hydroxylated monoclinic HfO2(-111), with 2.3 terminal OH and 2.3 bridging OH per nm², C atom (in C6H15HfN2; bonded to 3 H and C; C-C 1.51 Å) of the adsorbed product of the step O-Hf(NEtMe)3* → O-Hf(NEtMe)(NMeCHMe)* + HNEtMe (earlier: Hf(NEtMe)4 binds at O-H and loses NEtMe as HNEtMe), coverage 0.76 per nm²; r2SCAN on r2SCAN+rVV10 geometries (remark: the product may have lower forms); Bader charge of C (ground state) 0.04 e; Bader charge of C (with the core hole, counting its charge) -1.09 e; adsorbate's gain of Bader electrons with the core hole (which overstates the charge transfer) 0.18
one Ru atom coadsorbed with 0.25 monolayer of C on Rh(111); r2SCAN+rVV10 (remark: not checked against measurements; the adatom is metastable, as it's lower once it enters or rearranges the surface; the slab's magnetism may be an artefact; the added element's arrangement is assumed); hopping diffusion barrier in the easiest direction 1.688 eV